{"compound": "Si on Ga's site with added H near the interface of amorphous SiO2 on amorphous InGaZnO4 (model 2)", "system": "4.2 Å from interface 1 on the amorphous InGaZnO4 side", "method": "r2SCAN", "remark": "one site in one model; not checked against measurements", "binding energy (positive if bound) relative to a free H atom (Fermi level at the VBM of amorphous InGaZnO4) [eV]": 4.09, "binding energy (positive if bound) relative to a free H atom (Fermi level at mid-gap of amorphous InGaZnO4) [eV]": 3.34, "binding energy (positive if bound) relative to a free H atom (Fermi level at the CBM of amorphous InGaZnO4) [eV]": 2.58}